DFT results

When the rubidium nickel fluoride RbNi₂F₆ (space group #227) is calculated with r2SCAN, the bulk modulus B_0 is 68 GPa.
When ThGeTe (space group #139) is calculated with r2SCAN+rVV10, the theoretical density is 8.81 g/cc, the E_compound − E_competing phases is 8 meV atom⁻¹, the cohesive energy E_c is 5.42 eV per atom and the electronic density of states at the Fermi level N(E_F) is 0.19 per eV per atom. When ThGeTe (tetragonal) is measured, the density is 8.97 g/cm³ (powder, X-ray density).
We ran r2SCAN on the (130) surface of Hf3AlN (space group Cmcm) (remark: on (130), next to Al and Hf) and found that its r2SCAN dissociative adsorption energy of H₂ (adjacent fragments) is -1.83 eV.
When the (101̄1) surface of lanthanum nickel boride LaNi₄B (space group #191) (spin polarization neglected) is calculated with r2SCAN, the E_vac − E_F is 3.37 eV.